DFT results

We ran GGA-PBEsol on ordered ScIn0.5Ga0.5O3 (space group P-3m1) and found that its mean electron mass is 0.28 electron masses.
We ran GGA-PBE on a two-dimensional (2D) nanosheet of MoReS4 (uniaxial strain of +1% parallel to the shortest primitive vector) and found that its lowest optical phonon at the zone centre (negative if imaginary) is 104.3 cm⁻¹.
When GaB5N4P2 (space group Amm2) (at 1.5 GPa) is calculated with HSE06@PBE, the calculated band gap is 1.3 eV.
We ran HSE06@PBE on calcium hydride chloride (space group P4/nmm) and found that its calculated smallest direct gap is 5.185 eV.
When BiNbC2 (space group P63mc) is calculated with r²SCAN, the density of states within about 0.2 eV of the Fermi level is 0.166 states/eV per atom.
When SiHfO4 (space group Cmmm) is calculated with HSE, the calculated smallest direct gap is 3.562 eV.
When PbBi2HfO6 (space group R3) is calculated with LDA, the volume is 15 Å³ per atom.
We ran GGA-PBE on VHfTaC3 (space group P-3m1) (+1.6% uniaxial strain along [0001]) and found that its lattice constant a is 3.143 Å, its lattice constant c is 15.49 Å, its density is 11.19 g/cm³, its mean distance to the nearest neighbour is 2.203 Å, its shortest distance from Hf to its first shell of neighbours is 2.269 Å and its longest distance from Hf to its first shell of neighbours is 2.319 Å.